First-principles data

DD-RSH-CAM predicts that Ge on the Ga site (GeGa) in zinc-blende gallium antimonide [F-43m, No. 216] (remark: an unsure finite-size correction; spin-orbit coupling matters here, and is left out; this method missed its lab check) has a (+/0) charge transition level above the VBM of 0.92 eV and a (+/0) charge transition level below the CBM of 0.10 eV.

ωB97M-V/SMD//B3LYP-D4 predicts that hydrolytic Si–N scission by liquid H2O in a Si(NHSiH3)3-NH2 cluster representing silicon nitride (neat H₂O, associative path, 3 added explicit H₂O) (remark: this method missed its lab check) has a Gibbs free energy of association of the separated reactants into the reactant complex at 25 °C of 17.7 kJ/mol, a first transition-state free energy referenced to the reactants at infinite separation (silicon–oxygen bond formation, 25 °C) of 89.0 kJ/mol, a relative Gibbs energy of the intermediate adduct (25 °C, separated reactants taken as zero) of 3.1 kJ/mol and a Gibbs free energy of the product complex relative to the separated reactants at 25 °C of -32.3 kJ/mol.

r2SCAN gives an O atom (bonded to 3 In and 1 Zn; 3.80 Å from the defect) at interstitial H (charge +1; as a hydroxyl; nearest metals Zn at 2.2 Å, Ga at 2.4 Å, Zn at 2.4 Å, In at 2.6 Å and In at 2.8 Å) in amorphous InGaZnO_x (In/Ga/Zn molar ratio 2/1/1) (remark: not checked against measurements; a learned potential made the glass; without the cell's charged background, about 0.2 eV higher per unit of positive charge; with the core hole its sign may differ) an initial-state O 1s core-level binding energy shift relative to the O average in the defect-free film of 0.27 eV and an initial-state chemical shift of the O 1s XPS binding energy from the same atom's defect-free value of 0.03 eV.

r²SCAN+rVV10 gives H2S on the bare (010) surface of orthorhombic NiSi (Pnma, b the shortest lattice parameter) (molecular adsorbate, areal density 0.89 nm⁻²) (remark: the thin slab distorts; the surface is metastable, as it has a lower form; at best metastable, as a reacted form is lower in r2SCAN+rVV10; a bond of the surface opens) a surface distortion energy of 0.47 eV, an adsorbate contribution to the deformation energy of 0.01 eV, an interaction energy between the distorted adsorbate and distorted surface of -1.60 eV, an Ec^nl contribution to E_ads of -0.18 eV, a ΔZPE_ads of 0.10 eV and a highest-frequency harmonic mode of the adsorbate of 2541 cm-1.

r²SCAN on HSE06 geometries gives Cl on a lattice site (ClSi) in c-silicon (charge +2, spin 1/2, about C2v symmetry, nucleus: Si with 3 Si at 2.31 to 2.32 Å, with the most spin, mean of 2 alike) a site spin magnetisation (Voronoi-cell integration) of 0.259 electrons.

ωB97M-V//r²SCAN+rVV10 gives the reaction O-H* + HfCpCl3 → O-Hf(C5H5)Cl2* + HCl (HfCpCl3 = trichloro(cyclopentadienyl)hafnium) on β-Si3N4(0001) with 6.0 OH and 6.0 NH per nm² (1.50 nm² cell) (remark: r2SCAN+rVV10 missed its lab check on barriers; includes a surface proton's move; the slab has a lower form) a ΔE‡ (from the adsorbed state) of 1.17 eV.

DD-PBE0 on HSE06 geometries gives Al on Zn's site next to a vacancy of Zn in InGaZnO4 [P2/m] (Ga and Zn ordered in rows, charge 0, spin 1/2, about C1 symmetry, nucleus: In with 6 O at 2.10 to 2.28 Å, 4.62 Å from the atom with the most spin) (remark: this charge is never the stable one; the isotropic part lacks core polarization) an isotropic hyperfine coupling constant a_iso for ¹¹⁵In of -14.5 MHz and an axial hyperfine parameter b for indium-115 (with A∥ = a + 2b) of 0.42 MHz.

PBEsol (partly with r²SCAN force constants) + T-matrix and Boltzmann transport gives Au on the Al site (AuAl) in wurtzite aluminum nitride [P63mc, No. 186] (orientation-averaged, defect charge +1, spin moment 3 μB, concentration 1·10²⁰ cm⁻³, neglecting scattering by free electrons and holes) (remark: the same calculation in r2SCAN missed its lab check on dopants that give free carriers; the defect's scattering is probably a little low; leaves out scattering by the defect's spin or reorientation; from a small supercell, whose images affect the defect strongly) a κ_lat at 300 K with boundary scattering (L = 20 nm) of 27.7 W/m-K, a κ_lat at 300 K with boundary scattering (L = 100 nm) of 56.9 W/m-K and a κ_lat at 300 K with boundary scattering (L = 1000 nm) of 85.3 W/m-K.

RPBE//PBE0-D3(BJ) gives the gas-phase reaction Hacac → CH3C(O)CHCCH2 + H2O (Hacac: acetylacetone (enol)) (remark: the same calculation in ωB97M-V missed its lab check on main-group barriers) a one-step enthalpy of activation, 298 K of 348.5 kJ/mol.

HSE06-D3(BJ) on r²SCAN+rVV10 geometries gives atomic sulfur (one atom) on free-standing pristine ML 1H-WS2 (remark: r2SCAN+rVV10 missed the one such barrier measured; bonds of the sheet break open; the guest pulls one of the sheet's atoms from its place; the atom probably desorbs more easily than it passes; changing places with one of the sheet's atoms may be far easier; changing places with one of the sheet's atoms is probably far easier; partly strain, at r2SCAN+rVV10's lattice constant) an Ea for sheet penetration from the landing site of 6.03 eV.

DD-PBE0 on HSE06 geometries predicts that interstitial Fe (Fe(i)) in monoclinic hafnium oxide (charge -1, spin 1/2, about C1 symmetry, nucleus: Hf with 7 O at 2.10 to 2.26 Å and 1 Fe at 2.70 Å, 2.7 Å from the atom with the most spin) has a site spin magnetisation (Voronoi-cell integration) of -0.083 electrons.

PBE0-D3(BJ)//ωB97X-D3(BJ) gives gas-phase BF2Cl fragmenting into BFCl and atomic fluorine (remark: not checked against measurements) a bond strength (BDE, 0 K) of 7.03 eV.